Computed values

Within LDA, β-SnSe (+3% biaxial strain in the (001) plane, other dimensions held) (remark: doubtful: the gap is so narrow that the bands may be inverted) is found to have an electron band mass of 0.21 m_e.

Within PBEsol+D3(BJ), Mg₂Al₂Se₅ in No. 164 is found to have an electron band mass of 0.18 m_e.

Within r2SCAN, Na₆Si₂O₇ in No. 13 (-1% biaxial strain in the (001) plane) is found to have an electron band mass of 0.49 m_e.

Within vdW-DF-cx, Cs3RhClF5 in Cm (remark: doubtful) is found to have an electron band mass of 3.49 m_e.

BaAuF5 in P-1 was studied in rVV10 (remark: doubtful), where its electron band mass equals 2.09 m_e.

ZnWO4 in P2/c (+1% biaxial strain in the (010) plane) was studied in GAM, where its electron band mass equals 1.65 m_e.

Within r²SCAN+D4, ZnAs₂Te in No. 160 (+1% biaxial strain in the (0001) plane, other dimensions held) (remark: doubtful) is found to have an electron band mass of 0.23 m_e.

Ca₄PdS₆ in No. 167 was studied in LDA, where its electron band mass equals 0.33 m_e.

Within rVV10, C26H18N4Ni in Cmc21 (at 3 GPa) (remark: doubtful) is found to have an electron band mass of 2.15 m_e.

Within PBEsol+D3, MgSnCl₆ in No. 148 is found to have an electron band mass of 0.59 m_e.

C5H5NO3S in P21/c (at 6 GPa) was studied in r²SCAN+D3(BJ), where its electron band mass equals 1.60 m_e.

KGaGeO₄ in No. 82 (-3% uniaxial strain along [110], other dimensions held) was studied in PBEsol, where its electron band mass equals 0.51 m_e.

Within HSE06, TaRuFeAl in No. 216 is found to have an electron band mass of 0.24 m_e.

Al₂GaPAs₂ in No. 44 (+2.25% shear strain between [100] and [001]) was studied in rev-vdW-DF2 (remark: doubtful), where its electron band mass equals 0.21 m_e.

Y₂Ge₂O₇ in No. 15 was studied in r2SCAN, where its electron band mass equals 0.45 m_e.

MgCd3Se3Te in P3m1 was studied in PBEsol (remark: doubtful: the gap is so narrow that the bands may be inverted), where its electron band mass equals 0.07 m_e.

SnBr₂I₂ in No. 15 (at 1.5 GPa) was studied in LDA (remark: doubtful), where its electron band mass equals 0.60 m_e.

Within PBEsol, ordered Mg₀.₂₅Cd₀.₇₅S₀.₈₇₅Se₀.₁₂₅ in No. 156 is found to have an electron band mass of 0.14 m_e.

Within HSE06, Sr₂Te₃ in No. 2 is found to have an electron band mass of 0.21 m_e.

La₂YBiO₄Te₂ in No. 38 was studied in MS-PBEl (remark: doubtful), where its electron band mass equals 1.01 m_e.

Zr₂TiS₆ in No. 163 was studied in r²SCAN+rVV10, where its electron band mass equals 0.69 m_e.

C₁₀H₈Cl₂F₂N₂Pt in No. 2 (at 1.5 GPa) was studied in optPBE-vdW, where its electron band mass equals 2.05 m_e.

Within r²SCAN+D4, C₂₆H₁₆Te₂ in No. 13 is found to have an electron band mass of 6.62 m_e.

Li₃CrH₆ in No. 12 was studied in HSEsol (remark: doubtful), where its electron band mass equals 0.97 m_e.